r2SCAN gives BaIrPdGe2 in I-4m2 an incompressibility of 67 GPa.
r2SCAN+rVV10 gives (NO)(BrOF4) in Pnma a m*_DOS (electrons) of 10 m_0, an effective density of states at the conduction band edge at 300 K of 8.3e+20 cm^-3, a splitting between the lowest and second-lowest conduction bands of 0.00 eV, a m_h of 8.8 m_0, a density-of-states mass m_d* for holes of 12 m_0 and a valence band effective density of states N_v at 300 K of 1e+21 cm^-3.
r2SCAN+U gives ZnFeF5·2H2O in Imma a band-gap shift per unit pressure of -41.9 meV/GPa, a calculated hydrostatic deformation potential of the gap (dE_g/dlnV) of 2.50 eV, a calculated slope of the minimum direct gap vs. ln(V/V_0) of 2.55 eV, a log-log slope of magnetic moment versus volume of 0.01 and a K of 59.7 GPa.
r2SCAN predicts that TaNb2Si6 in C222 has a bulk resistivity times mean free path along the axis where the product is largest of 21.0 ×10⁻¹⁶ Ω m².
r2SCAN+U predicts that NiP2O7 in C2 has an energy separation to the next valence band of the same spin of 0.04 eV.
r2SCAN+rVV10 predicts that TeSe2 in Cmmm has a density of states at the Fermi level of 0.16 per eV per atom.
r2SCAN+rVV10 predicts that C12H10Eu2O16 in P-1 has a mean Bader charge on europium atoms of 2.27 e, a mean Bader charge on hydrogen atoms of 0.53 e, a mean Bader charge on carbon atoms of 0.87 e and a mean Bader charge on oxygen atoms of -1.27 e.
r2SCAN predicts that Ca2Ni2In in C2/c has an ε_2 at 0.5 eV excluding the intraband (Drude) term of 75, an ε_2 at 0.75 eV excluding the intraband (Drude) term of 52, an ε_2 at 1 eV excluding the intraband (Drude) term of 34, an ε_2 at 1.25 eV excluding the intraband (Drude) term of 31, an ε_2 at 1.5 eV excluding the intraband (Drude) term of 22 and an ε_2 at 2 eV excluding the intraband (Drude) term of 15.
r2SCAN+rVV10 gives C10H10Cl6N2O2U in P-1 a number of electrons in occupied 5f states per U atom of 2.7, a centre of gravity of the occupied U 5f states with respect to the top of the valence band of -1.45 eV, a number of electrons in occupied 2p states per C atom of 2.7, a centre of gravity of the occupied C 2p states with respect to the top of the valence band of -4.90 eV, a number of electrons in occupied 2p states per O atom of 4.4 and a centre of gravity of the occupied O 2p states with respect to the top of the valence band of -2.34 eV.
r2SCAN predicts that Ti3V3Pt2 in R32 has a mean atomic volume of 14.8 Å3/atom.
r2SCAN+rVV10 predicts that RaLa2MnS5 in I4/mcm has an energy separation to the next valence band of the same spin of 0.00 eV.
r2SCAN gives HfZrNi4Al2 in P-6m2 a C11 of 269 GPa, a C12 of 121 GPa, a C13 of 113 GPa, a C33 of 251 GPa and a C44 of 63.5 GPa.
r2SCAN+rVV10 gives Li2AgVS4 in P-42m an effective mass of electrons in the (001) plane of 2.9 m_0 and an electron effective mass along [001] of 5.9 m_0.
r2SCAN predicts that Zr2FeZn3 in R-3m has an intensity reflection coefficient at 450 nm of 47 %, an intensity reflection coefficient at 550 nm of 53 %, an intensity reflection coefficient at 633 nm of 59 % and an intensity reflection coefficient at 650 nm of 60 %.
r2SCAN predicts that Ti2Pd9In in P4/mmm has a density of states at the Fermi level of 0.30 per eV per atom.
r2SCAN+U gives BaCa2CoF8 in P2/m a bulk/shear modulus ratio of 2.70, a v_l of 5.29 km/s, a shear sound velocity of 2.63 km/s, a mean sound velocity v_m of 2.96 km/s, a Debye characteristic temperature of 363 K and a minimum lattice thermal conductivity of 1.0 W/mK.